First-principles data

formula  space group  case  theory  remark  result
ordered Cd0.25Hg0.75S0.25Te0.75  Pmm2, no. 25  [100] axis strained uniaxially by +0.75%  Stillinger-Weber (force field)  -  strain energy per atom 0.261 meV/atom; σ_uniaxial (tensile > 0) 0.362 GPa
Bi2 Te3  R-3m, no. 166  +1% biaxial strain in (0001), no Poisson relaxation  PBE+D3(BJ)  -  strain energy per atom 1.559 meV/atom; average in-plane stress (σ_xx + σ_yy)/2 (tensile > 0) 0.870 GPa
ordered AlP0.25Sb0.75  Pmm2, no. 25  +2% (001) biaxial strain  PET-OMat-S (machine-learned potential)  -  strain energy per atom 5.510 meV/atom; average in-plane stress (σ_xx + σ_yy)/2 (tensile > 0) 1.583 GPa
Ag1 Al1 Cu1  C2/m, no. 12  +1.5% (001) biaxial strain  GGA-PBEsol  doubtful  strain energy per atom 0.947 meV/atom
In1 Nb1 O6 Pb2  Amm2, no. 38  +2% (100) biaxial strain  SevenNet-0 (machine-learned potential)  -  strain energy per atom 3.030 meV/atom; average in-plane stress (σ_xx + σ_yy)/2 (tensile > 0) 1.493 GPa
ordered Zr0.75Hf0.25O2  P-4m2, no. 115  +1% (001) biaxial strain  PET-OMat-S (machine-learned potential)  -  strain energy per atom 3.813 meV/atom; average in-plane stress (σ_xx + σ_yy)/2 (tensile > 0) 5.231 GPa
ordered CdS0.75Se0.25  Cm, no. 8  -4.5% biaxial strain in (001), no Poisson relaxation  GGA-PBE  doubtful  strain energy per atom 44.85 meV/atom
ordered RbAuI2.5Cl0.5  Cm, no. 8  -1% (100) biaxial strain  PET-OMat-S (machine-learned potential)  -  strain energy per atom 0.583 meV/atom; average in-plane stress (σ_xx + σ_yy)/2 (tensile > 0) -0.224 GPa
ordered SnZr0.5Ti0.5O3  Pmm2, no. 25  +3% uniaxial deformation along [010], cell otherwise fixed  GGA-PBEsol  -  strain energy per atom 6.876 meV/atom; σ_uniaxial (tensile > 0) 5.681 GPa
CuAu-ordered GaSb0.5As0.5  P-4m2, no. 115  [110], [001] shear strain component = +3.38%  LDA  -  strain energy per atom 4.048 meV/atom; tangential stress 1.536 GPa
Mo1 Si6 W2  C222, no. 21  +3% biaxial strain in (001), no Poisson relaxation  GGA-PBEsol  -  strain energy per atom 35.65 meV/atom; average in-plane stress (σ_xx + σ_yy)/2 (tensile > 0) 13.33 GPa
ordered Ba0.5Sr0.5HfO3  P4/mmm, no. 123  -0.8% (001) biaxial strain  MACE-MPA-0 (machine-learned potential)  -  strain energy per atom 2.128 meV/atom; average in-plane stress (σ_xx + σ_yy)/2 (tensile > 0) -2.986 GPa
ordered W0.5Mo0.5S2  -  isolated sheet, -0.75% in-plane uniaxial strain perpendicular to the shortest lattice vector  Stillinger-Weber (force field)  -  strain energy per atom 0.542 meV/atom; uniaxial stress (tension positive) -0.825 N/m
CdAgCu  Imma  +1% biaxial strain in the (010) plane  MACE-MPA-0 (machine-learned potential)  -  strain energy per atom 1.080 meV/atom; average in-plane stress (σ_xx + σ_yy)/2 (tensile > 0) 0.989 GPa
ordered In0.5Al1.5O3  Cm, no. 8  +1.6% (010) biaxial strain  r²SCAN  -  strain energy per atom 5.939 meV/atom; average in-plane stress (σ_xx + σ_yy)/2 (tensile > 0) 5.861 GPa
Co5 Cu1 S8  F-43m, no. 216  +1% biaxial strain in (111), no Poisson relaxation  PET-OMat-S (machine-learned potential)  -  strain energy per atom 1.738 meV/atom; average in-plane stress (σ_xx + σ_yy)/2 (tensile > 0) 1.986 GPa